DFT results

| compound | symmetry | case | theory | remark | result |
|---|---|---|---|---|---|
| amorphous Ga-Zn-O with Ga:Zn = 1:5 | - | Ga atom (with a share of the trapped electrons; neighbours O at 1.85, 1.89 and 1.92 Å; nearest metal Zn at 2.47 Å; 4.17 Å from the defect) at interstitial H (charge -1; as a hydroxyl; nearest metals Zn at 2.4 Å, Ga at 2.4 Å, Zn at 2.5 Å, Zn at 2.7 Å and Zn at 2.7 Å) | HSE06 ΔSCF on r²SCAN geometries | not checked against measurements; a learned potential made the glass; metals trap two of the electrons, and in HSE06 such forms are almost never as stable as charge +1; includes a lasting rearrangement of the glass; without the cell's charged background, about 0.2 eV higher per unit of positive charge | core-level Ga 2p binding-energy shift (relative to its element's mean in the defect-free film) -0.83 eV |
| unsupported (211) nanosheet comprising 5 cationic layers of antipolar Pbca-HfO<sub>2</sub> | - | orientation given for a 10.0 × 5.2 × 5.0 Å bulk cell, each surface with 4 NH in place of 4 O per 89 Å² | PBEsol on r²SCAN+rVV10 geometries | not checked against measurements | surface energy (mean of both faces, relative to the crystal and free NH3 and H2O at 0 K) 2.0 J/m²; energy relative to the bulk monoclinic (P21/c) phase and free NH3 and H2O at 0 K 594.2 meV per cation; energy of the crystal that it was cut from relative to the bulk monoclinic (P21/c) phase 42.3 meV per cation; energy change from the bare film (per O replaced by NH, taking up NH3 and giving off H2O, negative if favorable) 0.947 eV |
| SiMe3(NHSiMe3) adsorbed on fluorinated bixbyite Y2O3(111), with 3.1 bridging F per nm² | - | molecular adsorption, coverage 0.52 nm⁻² | HSE06-D3//r²SCAN+rVV10 | not checked against measurements | adsorption energy (negative if bound) -1.46 eV |
| ordered Ga<sub>0.875</sub>Al<sub>0.125</sub>As | F-43m, No. 216 | Sb<sub>As</sub> center, site 16e of an ordered alloy, 4 Ga neighbours, ⟨d⟩ = 2.46 Å, all Δμ = 0 (elemental references) | rev-vdW-DF2 with HSE06 band edges | not checked against measurements | formation energy with Fermi level in mid gap 0.75 eV; most stable charge with Fermi level in mid gap 0.00 e |